[r²SCAN+U shifted to the HSE06 gap] Ba3MnPu2O9 [P-3m1]: calculated absorption threshold measured from the band-gap energy = 0.12 eV, optical absorption edge at 10 μm⁻¹ (direct transitions only) = 2.25 eV, α_dir(589 nm) = 0.55 per μm, ideal PCE at 0.5 μm absorber thickness (direct transitions only) = 19.5 %
[r2SCAN meta-GGA] Pt3Cu3Ga2 [Pmmm]: L* (CIELAB colour) = 81, colour parameter a* = 2, b* coordinate in CIELAB colour space = 4, C* = 4
[r²SCAN+rVV10] C11H11N3O [P21]: cell volume per atom = 9.1 Å³/atom
[r²SCAN+U] Ba2CrHfO6 [I4/mmm]: avg. Bader vol. (Ba) = 20.7 Å^3, avg. Bader vol. (Cr) = 6.9 Å^3, avg. Bader vol. (Hf) = 9.8 Å^3, avg. Bader vol. (O) = 12.3 Å^3
[r²SCAN+rVV10] SrAg3Sb2 [C2/m]: ε2^inter(3 eV) = 16, ε2^inter(5 eV) = 6.9
[r2SCAN meta-GGA] Na3RhCl6 [P-31c]: compression modulus = 23 GPa
[r2SCAN meta-GGA] Ti2Ru4Ga3 [P-3m1]: ε2^inter(0.5 eV) = 9.5, ε2^inter(0.75 eV) = 20, ε2^inter(1 eV) = 20, ε2^inter(1.25 eV) = 20, ε2^inter(1.5 eV) = 22, ε2^inter(2 eV) = 36
[r2SCAN meta-GGA] MnNiRh3 [Pnma]: formation energy per atom = -0.14 eV atom⁻¹